First-principles data

Task: estimate the r2SCAN result for the (11-20) surface of InGaSe3 [R3c] (13.6 Å film).
Answer: conduction band minimum below the vacuum level 5.27 eV